We ran EAM (force field) on AgCuAl2 (R3m) (remark: doubtful: it relaxed to a cell whose proportions differ from the given one's by over 8%) and found that its lowest optical phonon frequency at Γ (imaginary shown as negative) is 71.28 cm-1.